DFT results

Crystal & Symmetry & System & Method & Remark & Result \\
\hline
single copper adatom on copper (100) with tin on a quarter of the top-layer lattice sites & - & - & transition-state theory on PBEsol with r²SCAN+rVV10's prefactor & not checked against measurements; the adatom is partly embedded, or the surface buckles under it; the added element's arrangement is assumed & rate per path of hopping in the easiest direction (25 °C) 2500 s⁻¹; rate per path of hopping in the easiest direction (100 °C) 190000 s⁻¹; rate per path of hopping in the easiest direction (250 °C) 2.7e+07 s⁻¹; rate per path of hopping in the easiest direction (400 °C) 4.3e+08 s⁻¹ \\
LuAuAl & No. 189 & relaxed using the r2SCAN functional & HSE & - & ballistic conductance per area (across the (0001) plane) 0.542 ×10¹⁵ S/m²; ballistic conductance per area (across the (10-10) plane) 0.354 ×10¹⁵ S/m²; ballistic conductance per area (across the (11-20) plane) 0.360 ×10¹⁵ S/m²; ballistic conductance per area (across the (10-11) plane) 0.543 ×10¹⁵ S/m² \\